DFT results

Formula  Space group  Case  Functional  Result
SnAlCo  Pnma  -  PET-OMat-S (machine-learned potential)  wavenumber of the lowest-lying optical phonon at the Brillouin zone centre (negative if imaginary) 64.55 cm⁻¹
K2CdSiTe4  I-42m  +3% biaxial strain in the (110) plane  DFT-HSE06  calculated band gap 1.9 eV
ordered Ge0.5Sn0.5Te  P4/mmm  sheared by +4.5% between the [001] and [110] axes  DFT (LDA)  strain energy Es 4.029 meV atom⁻¹; τ 1.008 GPa
InMgAsSe  R3m  -  DFT (LDA)  calculated min. direct gap 0.429 eV